DFT results

r2SCAN+rVV10//rev-vdW-DF2 gives the reaction Ir(EtCp)(chd)* + H* → Ir(chd)* + EtCpH* on Ir(211) precovered with 5.5 H per nm² (1.82 nm² cell, EtCpH: 1-ethylcyclopentadiene, chd: 1,3-cyclohexadiene) (remark: the same calculation in rev-vdW-DF2 missed its lab check on clean surfaces' barriers; an adsorbate's ring lies on the surface, and has nearly left its metal) an activation barrier with respect to the separately adsorbed reactants of 1.92 eV.

r2SCAN predicts that a native O interstitial in periclase (MgO) (total spin moment of 1 μB in the -1 charge state and 0 μB in the -2 charge state) (remark: one charge is never the lowest (negative U); the carrier changes its orbital on the way; one vibration describes it poorly; such barriers missed their lab check, and real ones can be far lower) has a ΔE_b for electron capture, q = -1 (classical, from potential energy curves along the configuration coordinate) of 0.16 eV, a Marcus barrier for electron capture in charge state -1 of 0.06 eV and a hole capture barrier from Marcus theory (initial charge state -2) of 0.34 eV.

B3LYP-D4/C-PCM gives the first transition state in the aqueous cleavage of the Si-N bond of Si(SiH3)3-NHSiH3 (a cluster model of silicon-rich nitride) by OH⁻ (3 further explicit waters, etchant at 1 mol/L, associative path; at this point: Si-O forms) a Si(central)–N(leaving) bond length of 1.744 Å, an unsigned wavenumber of the imaginary mode of 103 1/cm, a forming Si–O bond distance of 2.391 Å and a bond angle between the attacking and departing groups of 80 °.

ωB97M-V/SMD//B3LYP-D4 gives the cleavage of the Si–N bond of the silicon nitride cluster model SiF3-N(SiH3)2 by H3PO4 in aqueous solution (microsolvated by 4 extra waters, 1 mol/L etchant, associative route) (remark: this method missed its lab check; ωB97M-V's Si-N barriers are far below those from measured etch rates) an effective activation Gibbs energy at 25 °C (maximum rise above the lowest preceding minimum, reactants included) of 35.3 kJ/mol, a decadic logarithm of the Eyring–Polanyi rate per bond in s⁻¹ at 25 °C with etchant at 1 mol dm⁻³ of 6.6 and an Eyring log(k_2/M⁻¹ s⁻¹) per bond at 25 °C and infinite dilution of 6.6.

LAK on r2SCAN geometries gives an O atom (bonded to 4 In; 2.83 Å from the defect) at an O vacancy with one H 2.6 Å away (charge -1; as H on metal; the missing O was bonded to 2 In and 1 Ga; the metals nearest to the vacant site are Ga at 1.6 Å, In at 1.9 Å, In at 2.0 Å, Ga at 3.6 Å and In at 3.7 Å) in non-crystalline In-Ga oxide of metal composition In:Ga = 1:1 (remark: such values missed their lab check; a learned potential made the glass; metals trap two of the electrons, and in HSE06 such forms are almost never as stable as charge +1) a ¹⁷O C_Q of 2.58 MHz.

ωB97M-V/SMD//B3LYP-D4 gives the Ge-Ge bond oxidation of GeH(GeH3)(OH)-GeH3 (germanium cluster model) by H2O2 with HCl in aqueous solution (1 mol dm⁻³ preassociated etchant, 3 further water molecules treated explicitly, oxidation in more than one elementary step) (remark: this method missed its lab check) a ΔE_el(separated reactants → reactant complex) of -55.9 kJ/mol, a relative electronic energy of the first intermediate (adduct, separated reactants = 0) of -50.4 kJ/mol, a second-step (H transfer) transition-state electronic energy relative to the reactants at infinite separation of -17.5 kJ/mol, an electronic energy of the adduct intermediate IM2 with respect to the separated reactants of -17.8 kJ/mol, an electronic energy of the third transition state relative to the separated reactants (2 Ge-O bonds form, Ge-Ge breaks, O-O breaks and H transfer) of 72.2 kJ/mol and a ΔE_el(separated reactants → product complex) of -428.1 kJ/mol.

RPBE on r2SCAN+rVV10 geometries gives a shorted capacitor of monoclinic (P21/c) ZrO2 (001) between Ta-ended TaN(111) electrodes (8 cation planes thick, clamped to the polar phase's lattice, twofold axis a along the polar phase's long axis, rock-salt TaN strained to fit the film, abrupt single-domain model) (remark: not checked against measurements; an electrode reconstructed in the reference capacitor) an energy relative to the same capacitor with the film in the polar phase of -40 meV per formula unit.

HSE06 predicts that C incorporated on the Si sublattice next to Hf incorporated on the Si sublattice in beta-Si3N4 (minimum-energy configuration at every charge state) (remark: not checked against measurements) has a change in defect formation energy at -1.5% volumetric strain under hydrostatic deformation, charge state 0 of 114 meV, a change in defect formation energy at +1.5% volumetric strain under hydrostatic deformation, charge state 0 of -121 meV, a formation energy at -2% (001) biaxial strain relative to the unstrained crystal, q = 0 of 425 meV, a formation energy at +2% (001) biaxial strain relative to the unstrained crystal, q = 0 of -584 meV, an E_form(ε = -1%) − E_form(ε = 0), uniaxial σ ∥ [100], q = 0, lowest-energy orientation of -42 meV and an E_form(ε = +1%) − E_form(ε = 0), uniaxial σ ∥ [100], q = 0, lowest-energy orientation of -249 meV.

r2SCAN gives an O atom (neighbours Ga at 1.83 Å (which has 4 O), Zn at 1.89 Å (4 O), In at 2.08 Å (3 O); 3.51 Å from the defect) at an O vacancy holding one H (charge 0; as H on metal; the missing O was bonded to 4 Zn; nearest metals Zn at 1.8 Å, Zn at 2.2 Å, Zn at 2.8 Å, Zn at 2.9 Å and In at 3.4 Å) in amorphous In-Ga-Zn oxide (In:Ga:Zn = 1:3:6) (remark: not checked against measurements; a learned potential made the glass; it may ionize in a larger cell; this form is never the stable one in HSE06) an isotropic hyperfine interaction constant of the ¹⁷O nucleus of -97.0 MHz, a principal value of A(¹⁷O) with the smallest magnitude of -86.0 MHz, a principal ¹⁷O hyperfine coupling constant of intermediate magnitude of -86.0 MHz and a largest-magnitude principal value of the ¹⁷O hyperfine tensor of -120 MHz.

HSE06 on r2SCAN geometries predicts that an O atom (neighbours Ga at 1.82 Å (which has 4 O), In at 2.08 Å (5 O), In at 2.11 Å (4 O); 2.57 Å from the defect) at an O vacancy (charge 0; the missing O was bonded to 2 In and 1 Ga; nearest metals In at 1.3 Å, In at 1.9 Å, Ga at 2.6 Å, Zn at 3.1 Å and In at 3.9 Å) in amorphous oxide with a metal composition of In:Ga:Zn = 4:1:1 (remark: such values missed their lab check; a learned potential made the glass) has a ¹⁷O C_Q of 6.06 MHz and an EFG tensor asymmetry of 0.23.

r2SCAN gives a Zn atom (bonded to 4 O; 3.20 Å from the defect) at interstitial H (charge +1; as a hydroxyl; nearest metals Zn at 2.4 Å, Ga at 2.6 Å, Zn at 2.6 Å, Zn at 2.7 Å and In at 2.8 Å) in amorphous oxide with a metal composition of In:Ga:Zn = 5:1:6 (remark: not checked against measurements; a learned potential made the glass; without the cell's charged background, about 0.2 eV higher per unit of positive charge; with the core hole its sign may differ) an initial-state contribution to the Zn 1s binding energy shift from the average over Zn atoms in the defect-free film of -0.26 eV and an initial-state Zn 1s core-level binding energy shift relative to the same atom in the defect-free structure of 0.01 eV.

HSE06 predicts that Mg incorporated on the Al sublattice next to Ti incorporated on the Al sublattice in wurtzite AlN (P6_3mc, #186) (minimum-energy configuration at every charge state) (remark: not checked against measurements) has an algebraically smallest eigenvalue of P_ij, the elastic dipole tensor, in the 0 charge state (positive if the crystal expands) of 6.2 eV, an intermediate eigenvalue of the elastic dipole tensor in charge state 0 (positive for lattice expansion) of 11.4 eV and an elastic dipole tensor, max. principal value (q = 0, > 0 for expansion) of 11.4 eV.